First-principles data

compound, symmetry, system, theory, remark, result, expt.
HfTiO4, P-421m, -, PBEsol, doubtful, ε(0) 137.0, "HfTiO4 (Pbcn): static permittivity 33.3 (ceramic, quenched (high) form)"
PdRb2SSe, C2/m, "C2/m ordering, 50% unlike pairs", PBEsol, -, volume per atom 27.1 Å³ per atom, -
Al4Pd5Y, P4/mmm, +1.5% strain applied along the [100] axis, r2SCAN, -, unit-cell edge length c 15.92 Å; ρ 7.795 g/cm³; ⟨dNN⟩ 2.670 Å; shortest Pd–neighbor distance in the first coordination shell 2.606 Å; maximum first-shell bond length around palladium 3.155 Å, -
NbMo3CN3, P3m1, -, PET-OMat-S (machine-learned potential), -, volume per atom 10.5 Å³ per atom, -
Nb2Sn3SSe9, P3m1, -, r²SCAN+rVV10, -, "near-Fermi-level density of states (DOS, window half-width ≈ 0.4 eV) 0.280 states/eV per atom", -
Au5Mn, Cmmm, -, PET-OMat-S (machine-learned potential), -, bulk modulus B0 128 GPa, -
Cd5Mg2O7, Imm2, -, PBEsol, doubtful: the gap is so narrow that the bands may be inverted, hole eff. mass (directional harmonic avg.) 0.375 m₀, -
In5As2P2Sb, P1, P1 order with 56% unlike pairs, GFN1-xTB (tight binding), -, configurational energy relative to the ordered P1 structure containing 67% unlike pairs 3.015 meV atom⁻¹, -